We ran PET-OMAD-S (machine-learned potential) on tetragonal LaAgMoWO8 in I-4 and found that its volume is 13.9 Å³/atom.

We ran DFT (PBEsol) on rhombohedral Ba2PtSi in R3m and found that its calculated band gap is 0.00 eV.